Computed values

When orthorhombic KNiZrF7 (Cmcm, no. 63) is calculated with r²SCAN+U, the calculated least direct gap is 4.85 eV.

When trigonal Tl3InCl6 (P-3, no. 147) is calculated with HSEsol, the calculated band gap is 4.5 eV.

When tetragonal KFeO2 (I-42d, no. 122) is calculated with r²SCAN+U, the net moment is 0.0 μB per atom.

When cubic Cs2NaLuI6 (Fm-3m, no. 225) is calculated with r²SCAN+rVV10, the density is 4.69 g/cm³, the energy above competing phases is 11 meV/atom and the cohesive energy is 3.25 eV/atom.

When TaO(PO4) (P4/nmm) is calculated with DFT-PBE, the net moment is 0.0 μB per atom.

We ran DFT-r2SCAN on Ag2ZnSnS4 (I-42m) (no spin) and found that its energy of formation is -0.5 eV per atom.

We ran DFT-PBE on rhombohedral Li5BrCl4 (R3m, no. 160) and found that its net moment is 0.0 μB per atom.

We ran HSEsol on tetragonal MgCdSiS4 (I-4, no. 82) and found that its volume is 22 Å³ per atom.

When trigonal RaMg2As2 (P-3m1, no. 164) is calculated with DFT-r2SCAN, the volume is 28 Å³ per atom.

We ran DFT-PBE on hexagonal K2S2O6 (P6_3mc, no. 186) and found that its net moment is 0.0 μB per atom.

We ran DFT-r2SCAN on rhombohedral RbTmO2 (R-3m, no. 166) and found that its energy of formation is -3.0 eV per atom.

When GeAs4Te5 (P3m1) is calculated with r²SCAN+rVV10, the net moment is 0.0 μB per atom.

We ran r²SCAN+rVV10 on cubic KNaS (P-43m, no. 215) and found that its energy of formation is -1.2 eV per atom.

When orthorhombic MnFe3O5 (Cmcm, no. 63) is calculated with r²SCAN+U+rVV10, the density is 5.51 g/cm³ and the energy above competing phases is 41 meV/atom.

When monoclinic Ca2Pt2In (C2/c, no. 15) is calculated with DFT-r2SCAN, the energy of formation is -1.0 eV per atom.

When Ag is calculated with DFT-PBE, the net moment is 0.0 μB per atom.